{"compound": "NaKTl2Br4", "space_group": "Cmmm", "method": "MS1", "mixing energy relative to NaTl3Br4 and NaK3Br4 in the Cmmm structure [meV atom⁻¹]": -0.210}